wurtzite AlN with 16.7% Mg and 16.7% Sn on the cation sublattice, stress-free, one quasi-random Al32Mg8Sn8N48 cell, single domain by HSE06 hybrid DFT (remark: not checked against measurements) → 33 component of the piezoelectric stress tensor e 1.53 C/m², 31 component of the piezoelectric stress tensor e -0.63 C/m², 15 component of the piezoelectric stress tensor e -0.37 C/m², thin-film piezoelectric stress constant e31,f (clamped) -1.12 C/m²
loss of one H atom from adsorbed CH3NH2 to the surface, forming CH3NH* and H*, on Si-terminated NiSi2(111) by rev-vdW-DF2 → TS N···H distance (bond cleavage) 1.52 Å, modulus of the imaginary harmonic frequency of the transition structure on a rigid slab 1291 1/cm, net QTAIM charge on the adsorbate in the transition state -0.54 e, ZPVE correction to the forward barrier height -0.22 eV